| Compound | Symmetry | Case | Functional | Remark | Result | measured |
|---|---|---|---|---|---|---|
| Mg2 Pd3 Sn1 | P-3m1, No. 164 | - | HSE03 | - | calculated bandgap energy 0.00 eV | - |
| AgPb2ClBr4 | C2/m | (100) surface, 17.8 Å film | HSE12 | - | valence band maximum below the vacuum level 7.33 eV | - |
| Ca6 F1 O5 | C2/m, No. 12 | - | HISS | - | calculated bandgap energy 0.00 eV | - |
| C3 Sc4 | I-43d, No. 220 | - | M06-2X | - | calculated max. energy gap near EF 3.232 eV; calculated energy separation between the highest filled and lowest empty states 3.232 eV | - |
| Al3 Au2 Hf3 Ir1(10-10) surface | P-62m, No. 189 | film thickness 11.6 Å | HSE06 hybrid DFT | - | work function φ 3.67 eV | - |
| Hf1 S2 Se2 Ti1 | Pm, No. 6 | V_S^0 defect (next to 1 Hf and 2 Ti), pure-element reservoirs, 24-atom supercell | PET-OMAD-S (machine-learned potential) | doubtful: it includes the strain energy of another functional's geometry | formation energy 2.10 eV | - |
| Rh1 Ta3 | Pm-3n, No. 223 | - | PBEsol+DMFT | - | calculated bandgap energy 0.00 eV | band gap = 0 eV (A15, a metal, no gap) |
| MgYAu2Zn2 | P-3m1 | (11-20) surface, 6.7 Å film | r2SCAN meta-GGA | - | E_surf 1.25 J m⁻² | - |